First-principles data

When an In atom (bonded to 5 O; to 6 O without the defect; 2.69 Å from the defect) at an O vacancy holding one H (charge +1; as H on metal; the missing O was bonded to 3 In and 1 Zn; nearest metals Zn at 2.0 Å, In at 2.0 Å, In at 2.7 Å, In at 3.1 Å and Ga at 3.3 Å) in amorphous InGaZnO4 generated with a cooling rate of 3 K/ps is calculated with DFT (r2SCAN) (remark: such values missed their lab check, which had only other elements; a learned potential made the glass), the ¹¹⁵In quadrupolar coupling constant C_Q is -130 MHz and the electric-field-gradient (EFG) asymmetry η is 0.49.